Calculated properties

TiCu$_3$O$_4$ [C2/m] was studied in r2SCAN+U, where its effective mass of electrons along the crystallographic b axis equals 5.0 m_e, its m$_e$* (5° from [001]) equals 7.2 m_e and its electron effective mass at 5° from the normal to the bc plane equals 28 m_e.

Within r2SCAN+U+rVV10, CoCO$_5$ [P1] is found to have a conduction-band effective mass at 2° to the b direction of 8.4 m_e, an electron effective mass at 24° from the a axis of 10 m_e and an electron effective mass along a direction 9° from [10−1] of 19 m_e.

Within r2SCAN meta-GGA, RhKCs$_2$OF$_5$ [I4mm] is found to have an electron mass m* in the basal (ab) plane of 6.3 m_e.

Tl2NiI2Cl2 [Fmmm] was studied in r2SCAN+U+rVV10, where its a-axis electron effective mass equals 19 m_e.

Within r2SCAN+U, double perovskite MoCrCa$_2$O$_6$ is found to have an electron effective mass along a direction 4° from the reciprocal axis c* of 0.78 m_e, an effective mass of electrons along the crystallographic b axis of 2.9 m_e and an electron effective mass at 4° from the a axis of 3.0 m_e.

RbTlOsCl6 [C2] was studied in r2SCAN+rVV10, where its c-axis electron effective mass equals 4.1 m_e and its effective mass of electrons along the crystallographic b axis equals 26 m_e.

Within r2SCAN+rVV10, La6RhBr10 [P-1] is found to have an electron effective mass along a direction 20° from [01−1] of 6.0 m_e, an electron effective mass at 14° from the normal to the bc plane of 11 m_e and an electron effective mass along a direction 15° from [011] of 20 m_e.

Within r2SCAN meta-GGA, TaAmRa$_2$O$_6$ [R-3] is found to have an electron mass m* in the basal (ab) plane of 3.8 m_e and a c-axis electron effective mass of 3.4 m_e.